Calculations on the (10-10) face of trigonal In₂AuPd (space group P-3m1, No. 164) (7.3 Å film) with BEEF-vdW yield a work function of 4.10 eV.
With r2SCAN+D3(BJ), we obtain for the (001) surface of V3B3C (space group Cmcm) (4.4 Å film) a work function of 4.56 eV.
Calculations on the (001) face of monoclinic BiSn₂Au₆ (space group C2/c, No. 15) (14.0 Å film) with PBEsol yield a work function of 4.23 eV.
With PBEsol, we obtain for Nb substituting for Ti in a sheet of TiPtSe4 (1 in 6) a work function of 4.66 eV.
With SG4, we obtain for the (001) face of tetragonal AlAg₈ (space group I4/mmm, No. 139) (6.1 Å film) a work function of 4.26 eV.
Calculations on the (100) face of tetragonal Rh₂YAs₂ (space group P4/nmm, No. 129) (4.2 Å film) with r2SCAN yield a work function of 4.32 eV.
Calculations on the (110) face of tetragonal Zr₃Te (space group P4/mmm, No. 123) (5.2 Å film) with SCAN+rVV10 yield a work function of 3.77 eV.
With r2SCAN, we obtain for the (11-20) face of hexagonal AlCrTi₄C₂ (space group P-6m2, No. 187) (7.5 Å film) (remark: doubtful) a work function of 3.33 eV.
Calculations on the (10-10) face of ZrNiAl-type RuScSi (17.8 Å film) with HISS+SOC (remark: doubtful) yield a work function of 4.10 eV.
Calculations on the (101) surface of Pt4NiAu (space group P4/mmm) (10.7 Å film) with r2SCAN yield a work function of 5.09 eV.
With HSE06, we obtain for a (001) film of CaZnSn (about 8 Å thick (on the ordered crystal's own axes), with Cd for the outermost Ca) a work function of 3.83 eV.
Calculations on a (010) slab of Cu₂Ba₃O₅ (about 8 Å thick (on the ordered crystal's own axes)) with PBEsol yield a work function of 3.29 eV.
With PBEsol, we obtain for the (100) face of tetragonal PtPdGe (space group P4/nmm, No. 129) (5.7 Å film) a work function of 4.89 eV.
Calculations on the point defect Vac_Se⁰ (site 5 of 6) in a sheet of SnTiSSe₃ (36-atom cell) with HSE06 (remark: doubtful) yield a work function of 5.51 eV.
Calculations on the (11-20) surface of Ba3As (space group R-3m) (6.9 Å film) with PBEsol yield a work function of 2.49 eV.
Calculations on the (110) face of tetragonal ordered LaSe₀.₈S₀.₂ (space group I4/mmm, No. 139) (12.0 Å film) with PBEsol yield a work function of 2.47 eV.
With SG4, we obtain for the (10-11) face of rhombohedral Cu₈Ag (space group R-3, No. 148) (3.8 Å film) (remark: doubtful) a work function of 4.34 eV.
With BEEF-vdW, we obtain for the (100) surface of LaNi4In6 (space group I-42m) (10.0 Å film) a work function of 4.31 eV.
With HISS, we obtain for a (001) slab of SnTaTi (about 7 Å thick, with Al for the outermost Sn) a work function of 4.76 eV.
Calculations on the (11-20) surface of Ti3InS6 (space group R-3) (11.6 Å film) with r2SCAN yield a work function of 5.16 eV.
Calculations on a (001) film of CeSbTe (about 9 Å thick, with Se for the outermost Te) with r2SCAN yield a work function of 4.68 eV.
With LDA, we obtain for the (100) face of tetragonal CoCdOS (space group P4/nmm, No. 129) (11.2 Å film) a work function of 4.76 eV.
Calculations on the (110) face of tetragonal NiRu₂Hf₃ (space group P4/mmm, No. 123) (6.8 Å film) with r2SCAN yield a work function of 4.29 eV.
Calculations on the (110) face of orthorhombic NiNbTa (space group Fmmm, No. 69) (8.4 Å film) with r2SCAN yield a work function of 4.17 eV.